DFT results

O-site F dopant in amorphous InGaZnO (In/Ga/Zn = 4/1/1), at an O site originally bonded to Ga at 1.82 Å, In at 2.11 Å, In at 2.17 Å by HSE06 (remark: a learned potential made the glass; not checked against measurements; one site in one model) => Fermi level, counted upwards from the conduction band minimum, at which the ion takes two electrons and parts into a neutral O vacancy and a distant ion (charge +1) 0.70 eV
pristine (111) facet of Pt, ordered monolayer of the carboxylic acid C19H38O2 (R-COOH → RCOO* + ½ H2, R = octadecyl), 4.28 molecules per nm², 2 per cell by optB88-vdW on rev-vdW-DF2 geometries (remark: this kind of calculation missed its lab check; such changes were mostly too negative; noisy by about 0.05 eV) => change in work function on coating -1.94 eV
Si<sub>2</sub>H<sub>6</sub> adsorbed on the CH<sub>3</sub>-precovered Si-terminated TaSi<sub>2</sub>(10-12) surface (7.9 CH<sub>3</sub>/nm²), 1.53 nm² cell by RPBE//rev-vdW-DF2 (remark: the same calculation in rev-vdW-DF2 missed its lab check on clean surfaces; the surface itself rearranges; an adsorbed state may be short-lived; it may split as it lands; the layer has a lower arrangement that the search missed) => adsorption energy (negative if bound) 0.22 eV
restructured amorphous InGaZnO<sub>4</sub> surface bearing OH groups following uptake of 5.2 HCl per nm², 1.16 nm² cell by r2SCAN+rVV10 (remark: a rebuilt layer, which a real surface needn't reach; one patch of a glass that a learned potential made) => mean H-O bond length (added H bonded to 1 O) 0.988 Å
β-Ga2O3 (space group C2/m), Be on Ga's site next to Li on Ga's site, charge 0, spin 1/2, on the Ga site with 4 O at a mean 1.84 Å and the Ga site with 4 O at a mean 1.84 Å, about C1 symmetry, nucleus: Be with 3 O at 1.61 to 1.65 Å, part of the defect, 3.09 Å from the atom with the most spin by HSE06 => isotropic ⁹Be hyperfine coupling a 1.91 MHz, axial ⁹Be hyperfine coupling b (A∥ = a + 2b) -0.70 MHz, quadrupole coupling eQVzz/h of ⁹Be 1.70 MHz, field-gradient asymmetry η 0.45, net spin on the atom (in its Voronoi cell) -0.003 electrons, net s spin on the atom (in its PAW sphere) -0.001 electrons
ordered Hf<sub>0.5</sub>Zr<sub>0.5</sub>O<sub>2</sub> (space group Pc), gallium–vacancy defect pair (GaHf–VO), polar orthorhombic phase, Hf and Zr in alternate (001) planes, charge -2, spin 1/2, on the O site with 2 Hf and 1 Zr at a mean 2.11 Å, about C1 symmetry, nucleus: O with 1 Hf at 2.02 Å and 2 Zr at 2.03 to 2.11 Å, 5.68 Å from the atom with the most spin by HSE06 => net p spin on the atom (in its PAW sphere) 0.006 electrons
α-germanium, substitutional gold dopant (AuGe), at the measured lattice, charge -2, spin 1/2, about Cs symmetry, nucleus: Ge with 3 Ge at 2.43 to 2.46 Å and 1 Au at 2.45 Å, with the most spin by HSE06 (remark: sensitive to the k-mesh) => net spin on the atom (in its Voronoi cell) 0.200 electrons, net s spin on the atom (in its PAW sphere) 0.027 electrons, net p spin on the atom (in its PAW sphere) 0.097 electrons
SiH<sub>2</sub>CH<sub>3</sub> on Ni/Si-terminated NiSi(111) with 7.8 preadsorbed Ni atoms/nm², 1.16 nm² cell by rev-vdW-DF2 (remark: a bond is so stretched that an adsorbate may be little more than its pieces; an adsorbed state may be short-lived) => shortest bond from adsorbate Si to surface Ni 2.24 Å, shortest bond from adsorbate H to surface Ni 1.61 Å, C-H bond length within the adsorbate 1.10 Å, C-Si bond length within the adsorbate 1.88 Å, Si-H bond length within the adsorbate 1.50 Å
cadmium-doped Si<sub>3</sub>Ge (P-4m2) containing 7.5×10²⁰ cm⁻³ of substitutional Cd_Si (2.08% of that sublattice), ordered alloy, periodic array of neutral dopants, site beside 2 Si and 2 Ge, at the undoped r2SCAN lattice, site symmetry mm2, no spin-orbit coupling by r2SCAN (remark: not checked against measurements; another form is close in energy, and other methods may prefer it; its carriers are neither clearly free nor bound; the valence band edge is ill-defined) => calculated mean energy of the impurity band in the gap (above the valence band edge) 0.14 eV, calculated bottom of the impurity band in the gap (above the valence band edge) -0.07 eV, calculated top of the impurity band in the gap (above the valence band edge) 0.35 eV, filling of the impurity band in the gap 23 %, share on Cd of the impurity band in the gap 13 %, share on Cd's neighbors of the impurity band in the gap 28 %
reaction Zr(CH3)Cp2* → ZrCp2* + CH3* on Si-terminated ZrSi2(021) (axes c < a < b) by rev-vdW-DF2 (remark: this method missed its lab check) => activation barrier from the adsorbed reactant 0.59 eV
OH/H-terminated Si<sub>0.5</sub>Ge<sub>0.5</sub>(100) (OH on Si and H on Ge of each dimer, alternating sides along the row), N atom (in F2N; bonded to 2 F, and to Ge of the surface) of reacted NF3 (split into F2N (on Ge) and F (on Si)), coverage 0.82 per nm² by r2SCAN ΔSCF on r2SCAN+rVV10 geometries (remark: not checked against measurements; one random arrangement of the alloy; other products may be lower; less sure, as electrons probably drifted into a level that the hole pulls down) => core-level N 1s binding-energy shift (relative to N bonded to 3 F in gaseous NF3) -7.99 eV, final-state (screening) part of the N 1s shift (relative to N bonded to 3 F in gaseous NF3) -3.83 eV
elementary step Si<sub>3</sub>H<sub>8</sub>(ads) → SiH<sub>3</sub>SiH<sub>2</sub>SiH<sub>2</sub>(ads) + H(ads) on CsCl-structured RuSi(110) terminated by both Ru and Si, at CO precoverage of 6.2 nm⁻², 0.97 nm² cell by harmonic transition-state theory on optB88-vdW//rev-vdW-DF2 (remark: the same calculation in rev-vdW-DF2 missed its lab check on clean surfaces' barriers; it may split as it lands) => log10 of the forward rate constant in s⁻¹ (200 °C) 6.8, log10 of the forward rate constant in s⁻¹ (300 °C) 7.8, log10 of the forward rate constant in s⁻¹ (400 °C) 8.6
a single Ag adatom on bare monoclinic HfO2(-111) by PBEsol (remark: the same calculation in r2SCAN+rVV10 missed its lab check on metal adatoms) => adsorption energy from the free atom (negative if bound) -0.766 eV
ferroelectric lithium tantalate (space group R3c), palladium in an interstitial position (Pd<sub>i</sub>), with the pure elements as reservoirs by rev-vdW-DF2 with HSE06 band edges (remark: a lower state may be missing; the guest may have taken a host atom's site; not checked against measurements) => formation energy with Fermi level in mid gap 2.88 eV, most stable charge with Fermi level in mid gap 2 e
bond cleavage in adsorbed PH<sub>3</sub> yielding PH<sub>2</sub>* + H* on the Mo/Si termination of tetragonal MoSi<sub>2</sub>(110) by optB88-vdW//rev-vdW-DF2 (remark: the same calculation in rev-vdW-DF2 missed its lab check) => activation barrier from the adsorbed reactant 0.84 eV, energy of the transition state relative to the gas-phase reactant -0.68 eV
nickel monoaluminide (space group Pm-3m), substitutional Co on the Al sublattice at an anti-phase boundary on (112), with a shift of 1/2[11-1] by r2SCAN => magnetic moment of Co (on the site nearest the fault plane) 1.73 μB, magnetic moment of Co (far from the fault) 1.94 μB